Formula	Space group	Functional	Result
WTa5	C2/m	Eliashberg theory (on r2SCAN's linear response, with PBEsol's spin-orbit correction)	Sommerfeld coefficient γ (r2SCAN, SOC-corrected where applicable) 25.44 mJ/(mol K²); anisotropic Eliashberg T_c (r2SCAN, with any spin-orbit correction) 4.3 K; r2SCAN e-ph coupling parameter λ (incl. SOC correction, if any) 0.72; isotropic Eliashberg T_c (r2SCAN, SOC-corrected where applicable) 4.1 K; relative spread of the superconducting gap over the Fermi surface (r2SCAN, with any SOC correction) 36 %; clean-limit London penetration depth (r2SCAN, with any spin-orbit correction) 38 nm
Hf5Ge3	P63/mcm	Eliashberg theory (on r2SCAN's linear response, with PBEsol's spin-orbit correction)	Sommerfeld coefficient γ (r2SCAN, SOC-corrected where applicable) 8.66 mJ/(mol K²); anisotropic Eliashberg T_c (r2SCAN, with any spin-orbit correction) 0.0 K; electron-phonon coupling strength 0.27; isotropic Eliashberg T_c 0.0 K; electron–phonon coupling constant times mean square phonon energy (r2SCAN, including any spin–orbit correction) 69 meV²; logarithmic moment ω_log of the Eliashberg spectral function at the r2SCAN level, after any spin-orbit correction 13.8 meV
IrMgY	Pnma	Eliashberg theory (on r2SCAN's linear response, with PBEsol's spin-orbit correction)	Sommerfeld coefficient γ (r2SCAN, SOC-corrected where applicable) 4.13 mJ/(mol K²); anisotropic Eliashberg T_c (r2SCAN, with any spin-orbit correction) 0.0 K; r2SCAN e-ph coupling parameter λ (incl. SOC correction, if any) 0.27; isotropic Eliashberg T_c (r2SCAN, SOC-corrected where applicable) 0.0 K; twice the first moment of the Eliashberg function α²F(ω) 72 meV²; logarithmic moment ω_log of the Eliashberg spectral function at the r2SCAN level, after any spin-orbit correction 12.3 meV
GaPd7	Fm-3m	r2SCAN with the coupling to phonons	Sommerfeld coefficient γ (r2SCAN, SOC-corrected where applicable) 37.61 mJ/(mol K²)